DFT results

Calculations on In4Au4Te7Se (Cm) with DFT-HSE06 yield a calculated band gap of 1.78 eV. With r2SCAN+rVV10, we obtain for AgCoZr4 (P4/mcc) an enthalpy of formation of -0.11 eV per atom. With DFT-PBEsol, we obtain for Zn substituting for Ag in SrAg2GaGe (I4mm) (1 in 10) a DOS within ~0.4 eV of EF of 0.381 states/eV per atom. With DFT-r2SCAN, we obtain for Bi3GaAl2Cs3H3 (R3) a density of 5.256 g/cm3, a mean distance to the closest neighbouring atom of 2.234 Å, an a-axis length of 7.917 Å, a cell parameter along the c axis of 20.12 Å, a mean Ga NN distance of 1.628 Å and a mean Al NN distance of 1.645 Å. With DFT-HSE06, we obtain for AuK5P2 (R-3m) a calculated minimum direct band gap of 2.046 eV. Calculations on a neutral Al vacancy (site 4 of 4) in AgAl7 (P4/mmm) (32-atom cell) with v2-sregTM yield a DOS within ~0.4 eV of EF of 0.385 states/eV per atom. Calculations on the MoSi2-type AlAu2 (1 0 0) surface (6.7 Å film) with vdW-DF-cx (remark: doubtful: it includes the strain energy of another functional's geometry) yield a γ_surf of 1.70 J m⁻². Calculations on Ti (P6/mmm) with vdW-DF-cx yield a DOS within ~0.4 eV of EF of 1.208 states/eV per atom.